First-principles data

crystal	space group	system	functional	remark	result
NaCl-type Al0.67Sc0.33N with zinc substituting for 12.5% of the cations and charge-balancing vacancies at 4.17% of the nitrogen positions	-	stress-free, one quasi-random Al26Sc16Zn6N46 cell	r2SCAN+rVV10	-	effective coordination number of N 5.6; average bond length of N 2.095 angstrom
rhombohedral-stacked bilayer BN (Ab Bc from bottom to top)	-	sites lettered from the bottom, anions in capitals, doped by two symmetric gates, carriers at 300 K, atoms held fixed	DFT-LDA	not checked against measurements	fraction of the added charge held by layer 1 from the bottom with the stack doped to 3×10¹³ holes per cm² 0.69; fraction of the added charge held by layer 2 from the bottom with the stack doped to 3×10¹³ holes per cm² 0.31; fraction of the added charge held by layer 1 from the bottom with the stack doped to 1×10¹³ holes per cm² 0.82; fraction of the added charge held by layer 2 from the bottom with the stack doped to 1×10¹³ holes per cm² 0.18; fraction of the added charge held by layer 1 from the bottom with the stack doped to 0.3×10¹³ holes per cm² 0.88; fraction of the added charge held by layer 2 from the bottom with the stack doped to 0.3×10¹³ holes per cm² 0.12
the reaction Ru(Me-amd)2* + O* → Ru(CH3NC(CH2)NCH3)(Me-amd)* + OH* on Ru(10-11)	-	Me-amd: N,N'-dimethylacetamidinate	r2SCAN+rVV10//rev-vdW-DF2	the same calculation in rev-vdW-DF2 missed its lab check; a lower path, on which other bonds change too, may exist	activation energy relative to the separately adsorbed reactants 1.43 eV
(001)Si/SiO2 structure (model no. 2)	-	O atom (bonded to 2 Si at 1.64 Å with an angle of 158°; 3.9 Å from the defect's centre; 2.5 Å into the amorphous SiO2 from the interface) at a regular Si-Si bond with added H and OH (charge 0; 0.6 Å into the Si from the interface) in a stack	r2SCAN ΔSCF on HSE06 geometries	atoms' shifts narrowly missed their lab check; one small model of the interface	ΔBE (O 1s, same atom, with defect minus without) 0.30 eV
bare (111) face of copper	-	reaction [C4H9O3P]H* + Hf(MeCp)2Me(OMe) → [C4H9O3P]Hf(MeCp)2(OMe)* + CH4 (Hf(MeCp)2Me(OMe) = methoxo(methyl)bis(methylcyclopentadienyl)hafnium) at a full inhibitor layer of butylphosphonic acid (bound by BuPO3H2 → PC4H10O3* + ½ H2; 5.4 per nm²), less one molecule per cell,, 1.48 nm² cell, gas at 10 Pa	transition-state theory on r2SCAN+rVV10	not checked against measurements; the reference layer relaxed to a lower form; with estimated vibrations	Arrhenius activation energy of the reaction from the adsorbed state at 250 °C 2.08 eV; log₁₀ of the Arrhenius prefactor for the surface reaction starting from the adsorbed state, in s⁻¹, at 250 °C 11.6; log10 of the first-order rate constant for reaction of the adsorbed species, in s⁻¹, at 250 °C -8.5; base-10 logarithm of the reverse rate coefficient in s⁻¹ at 250 °C 5.7; base-10 logarithm of the reactive sticking coefficient, 250 °C -22.5
a-In–Ga–Zn–O with cation ratio In:Ga:Zn = 2:1:1	-	In atom (bonded to 5 O; 3.42 Å from the defect) at interstitial H (charge +1; as a hydroxyl; nearest metals Ga at 2.5 Å, In at 2.6 Å, In at 2.6 Å, Zn at 2.8 Å and In at 2.9 Å)	r2SCAN meta-GGA	not checked against measurements; a learned potential made the glass; without the cell's charged background, about 0.2 eV higher per unit of positive charge; with the core hole its sign may differ	In 1s binding energy shift in the initial-state approximation, relative to the In mean in the pristine film 0.26 eV; change in the atom's initial-state In 1s binding energy on introducing the defect 0.23 eV
gaseous WOCl4(AsH3)	-	name: (arsine)tetrachlorooxotungsten	ωB97M-V without VV10//ωB97X-D3(BJ)	not checked against measurements	mean static electronic polarizability volume α′ 20.6 Å^3
otherwise H-covered Si(001)-2×1	-	reaction GeH2* → Ge* + H2(g) (elimination from an adsorbed fragment; the group's H leaves with one of its own H atoms) bridging neighbouring atoms of two dimers in one row (Si and Si), 2.36 nm² cell	r2SCAN+rVV10	not checked against measurements	activation barrier 1.64 eV; ΔE‡_rev (adsorbed products) 0.99 eV
isolated Ru adatom on Mo(110) with 25% Au in the top layer	-	-	r2SCAN+rVV10	this method missed its lab check on metal adatoms; the added element's arrangement is assumed	adatom adsorption energy, E_ads = E(slab+atom) − E(slab) − E(atom) -6.104 eV
diffusion of the Al self-interstitial along the coincidence interface of Al-terminated θ-CuAl2(001) with two sheets of graphene	-	matched at 3:20 surface cells, rotated by 15°, graphene strained by 3.5% and -0.4%	r2SCAN+rVV10	the same calculation in r2SCAN missed its lab check; an idealized interface; the defect's lowest form includes an antisite, and might come apart	point-defect segregation energy from bulk CuAl2 (negative if exothermic) -0.51 eV
adsorbate-free Ir (111) facet	-	surface Ir atom (bonded to 9 Ir, and to O of the adsorbate; 0.1 Å above the adsorbate-free surface's top heavy atom) beside intact adsorbed acetone, coverage 0.98 per nm²	r2SCAN ΔSCF on r2SCAN+rVV10 geometries	-	binding energy of the Ir 4f7/2 photoemission line (zero at the Fermi level, calibrated using one measured line) 60.70 eV; Ir 4f7/2 binding energy shift relative to the substrate peak -0.11 eV; initial-state term of ΔEB(Ir 4f7/2) relative to the substrate line -0.15 eV; final-state relaxation term in BE(Ir 4f7/2) − BE(substrate Ir 4f7/2) 0.04 eV
SiOCN glass (H atomic fraction 11%, model stoichiometry Si40O40N18C10H14)	-	one Ar atom, at one cell's lowest site, centred 2.83 Å from the nearest atom of the undisturbed glass, closest contact Ar to H 2.83 Å	PBE0-D3(BJ) on r2SCAN+rVV10 geometries	not checked against measurements; the glass is a bond-switching model	solution energy E_sol (gas-phase reference, negative = bound) -0.27 eV
NiSi	Pnma	H at a vacancy trap on the Ni sublattice	PBEsol on rescaled r2SCAN geometries	not checked against measurements	log₁₀ cv for 50% H trapping at 100 °C (cv in vacancies per host atom) -4.4; log₁₀ cv for 50% H trapping at 400 °C (cv in vacancies per host atom) -2.7; log₁₀ cv for 50% H trapping at 800 °C (cv in vacancies per host atom) -1.9
HCl adsorbed on hydroxylated bixbyite In2O3(111), with 3.4 bridging OH per nm²	-	coverage 0.56 per nm², intact	RPBE-D3//r2SCAN+rVV10	not checked against measurements; at best metastable, as a reacted form is lower in r2SCAN+rVV10	ΔE_ads (negative means binding) -0.24 eV
amorphous SiO2 film surface with an areal OH density of 4.1/nm²	-	reaction O-H* + MoOCl4 → O-MoOCl3* + HCl at a full inhibitor layer of butylphosphonic acid (bound by BuPO3H2 + OH* → PC4H10O3* + H2O; 3.4 per nm²), 1.45 nm² cell	HSE06-D3(BJ)//r2SCAN+rVV10	not checked against measurements; from a constrained structure, not a true saddle; one patch of a glass that a learned potential made; the slab has a lower form; the true top may be higher	ETS relative to the separated reactants 2.32 eV; activation barrier relative to the adsorbed state 3.28 eV; shift of the transition-state energy by the inhibitor, inhibited less uninhibited surface, each at its best site 2.73 eV
GaP	-	Ga-site Tc, net spin 1 μB at charge +1 and 0 μB at charge 0	HISS	such values missed their lab check	vertical emission energy for recombination of a conduction band electron with the defect in charge state +1 2.08 eV; vertical absorption energy for exciting an electron from the defect at charge 0 to the conduction band 2.29 eV; vertical transition energy for radiative hole capture, initial charge state 0 0.25 eV; vertical hole photoionization energy of the defect in charge state +1 0.46 eV
clean TiN(100)	-	reaction ZnEt2 → ZnEt* + Et* (ZnEt2 = diethylzinc), 1.16 nm² cell, gas at 10 Pa	transition-state theory on rev-vdW-DF2//r2SCAN+rVV10	this method missed its lab check on sticking probabilities; with estimated vibrations	log10 of the first-order rate constant for reaction of the adsorbed species, in s⁻¹, at 250 °C 2.3
OsSi	Pm-3m	averaged over orientations, single crystal with fully diffuse surfaces	RPBE + a Boltzmann size-effect model	not checked against measurements; its bulk resistivity comes from a calculation that missed its lab check	electrical resistivity at T = 295 K for a square cross-section interconnect line with 5 nm width 36.4 uOhm cm; electrical resistivity at T = 295 K for a square cross-section interconnect line with 10 nm width 21.0 uOhm cm; electrical resistivity at T = 295 K for a square cross-section interconnect line with 20 nm width 13.0 uOhm cm; electrical resistivity at T = 295 K for a square cross-section interconnect line with 50 nm width 8.10 uOhm cm
Rh(111) surface, no adsorbates or surface termination groups	-	reaction AlCl3 → AlCl2* + Cl* (dissociative adsorption), 0.99 nm² cell	transition-state theory on rev-vdW-DF2//r2SCAN+rVV10	r2SCAN+rVV10 missed its lab check on barriers; its electronic state is in doubt; r2SCAN+rVV10's magnetism here may be an artefact	log₁₀ of the first-order rate constant for reaction from the adsorbed state, in s⁻¹, at 100 °C 11.3; log₁₀ of the first-order rate constant for reaction from the adsorbed state, in s⁻¹, at 200 °C 11.5; log₁₀ of the first-order rate constant for reaction from the adsorbed state, in s⁻¹, at 300 °C 11.7; log₁₀ of the first-order rate constant for reaction from the adsorbed state, in s⁻¹, at 400 °C 11.8
clean amorphous InGaZnO4 surface	-	C atom (bonded to 3 H and In; C-In 2.16 Å) of intact adsorbed (3-dimethylaminopropyl)dimethylindium, coverage 0.86 per nm²	r2SCAN on r2SCAN+rVV10 geometries	one small patch, and a learned potential made the glass; partly dissociated, with a bond stretched by over 18%; at best metastable, as a reacted form is lower	Bader atomic charge q(C) in the electronic ground state -0.40 e; final-state partial charge on C from Bader analysis, including the charge of the core hole -1.22 e; Bader electrons gained by the adsorbate upon core-hole creation (overestimates the charge transfer) 0.12
the reaction SiH3N(CH3)2* → N(CH3)2* + SiH3* on Si-terminated MnP-type RhSi(011) (axes b < a < c)	-	-	optB88-vdW//rev-vdW-DF2	the same calculation in rev-vdW-DF2 missed its lab check; it probably has a faster way to split	activation energy from the adsorbed reactant 0.63 eV; transition-state energy referenced to the vapor-phase reactant -1.07 eV
alpha-Al2O3	R-3c	O-site Cl next to O-site Cl, charge +2, atom: Cl with 3 Al at 2.11 to 2.29 Å, 1 Cl at 2.65 Å and 4 O at 2.67 to 2.72 Å, part of the defect	HSE06 ΔSCF on r2SCAN geometries	such values missed their lab check, which had only other elements	Cl 2p core-level shift with respect to Cl_O in the +1 charge state -0.67 eV
Cu2Al3	P-3m1	-	PBEsol + Boltzmann transport	the same calculation in r2SCAN missed its lab check	a-axis phonon-limited resistivity at 373 K 8.83 uOhm cm; phonon-limited electrical resistivity along c at 373 K 11.0 uOhm cm; orientationally averaged phonon-limited resistivity at 373 K 9.45 uOhm cm
tetragonal P42/nmc ZrO2 with Ca substituting 3.12% of the cation sites and charge-compensating vacancies on 1.56% of the O sites	-	clamped to the polar phase's (001) plane at 0% biaxial strain, in its own lowest orientation, one quasi-random Zr31CaO63 cell	DFT-LDA	the same calculation in r2SCAN+rVV10 missed its lab check	energy relative to the polar orthorhombic Pca2_1 film 9.7 meV per formula unit
monoclinic HfO2	-	O-site N next to Hf-site Al, charge +1, spin 1/2, on the O site with 3 Hf at a mean 2.08 Å, about C1 symmetry, nucleus: N with 1 O at 1.37 Å, 1 Al at 1.88 Å and 1 Hf at 2.14 Å, part of the defect and with the most spin	r2SCAN on HSE06 geometries	this charge is never the stable one; in a test radical the isotropic part was over 25% off the all-electron value	¹⁴N isotropic hyperfine coupling constant 57.7 MHz; ¹⁴N anisotropic hyperfine constant b (A∥ = a + 2b) 41.4 MHz
the reaction CH3OH* → CH3O* + H* on Si-terminated CoSi2(111)	-	-	RPBE//rev-vdW-DF2	-	activation energy from the adsorbed reactant 0.43 eV; transition-state energy referenced to the vapor-phase reactant 0.37 eV
gaseous SiPhF2	-	name: difluoro(phenyl)silicon	ωB97M-V//ωB97X-D3(BJ)	-	weight of Si-centered 3p orbitals in the relaxed anion's excess-electron orbital 42 %; weight of Si-centered 3s orbitals in the relaxed anion's excess-electron orbital 28 %; weight of F-centered 2p orbitals in the relaxed anion's excess-electron orbital 10 %; weight of C-centered 2p orbitals in the relaxed anion's excess-electron orbital 10 %; weight of the relaxed anion's excess-electron orbital outside the span of the occupied free-atom shells 5 %; √⟨r²⟩ of the excess-electron orbital at the anion's equilibrium structure 1.8 angstrom
the aqueous cleavage of the Si-N bond of Si(NH2)3-N(CH3)2 (a cluster model of SiCN) by HF	-	3 further explicit waters, etchant at 1 mol/L, associative path	ωB97M-V/C-PCM//B3LYP-D4	this method missed its lab check; the change with temperature is unreliable; ωB97M-V's Si-N barriers are far below those from measured etch rates	lg(k/s⁻¹) per bond from Eyring theory at 80 °C and c(etchant) = 1 mol/L 9.4
the gas-phase dissociative electron attachment e⁻ + SiHFClI → SiHFCl + I⁻	-	-	ωB97M-V//ωB97X-D3(BJ)	not checked against measurements	thermochemical threshold Eth(0 K) 0.31 eV
Zr-site Cr in free-standing 1T-ZrSe2 single layer	-	-	r2SCAN+rVV10	-	stable charge state at midgap Fermi level -1 e
wurtzite-structure GaN with 25% of its cation sites occupied by Sc	-	(0001) film at +1% biaxial strain, one quasi-random Ga36Sc12N48 cell, single domain	r2SCAN+rVV10	not checked against measurements	stress-form piezoelectric constant (e33) 1.80 C/m2; stress-form piezoelectric constant (e31) -0.47 C/m2; stress-form piezoelectric constant (e15) -0.22 C/m2; effective piezoelectric stress coefficient e31,f of a clamped film -1.32 C/m2
gaseous GeCl2(NH3)⁻	-	doublet, in loosely held pieces, anion of: amminedichlorogermanium	ωB97X-D3(BJ)	-	minimum Ge-Cl distance 2.317 angstrom; Ge-N internuclear distance 3.827 angstrom